{"formula": "Li3YPu2Te6 (lithium yttrium plutonium telluride)", "sg": "No. 12", "xc": "r²SCAN+rVV10 shifted to the HSE06 gap", "calculated absorption onset relative to the band gap [eV]": 0.31, "threshold energy for direct absorption of 10 per micrometer [eV]": 2.58, "direct absorption coefficient at 589 nm [per μm]": 4.3, "ideal solar conversion efficiency of a 0.5 micron thick PV cell without phonon-assisted absorption [%]": 21.1}
{"formula": "Bi4InS7 (bismuth indium sulfide)", "sg": "No. 8", "xc": "r²SCAN+rVV10", "mean atoms-in-molecules (AIM) charge on Bi [e]": 1.30, "mean atoms-in-molecules (AIM) charge on In [e]": 1.35, "mean atoms-in-molecules (AIM) charge on S [e]": -0.93}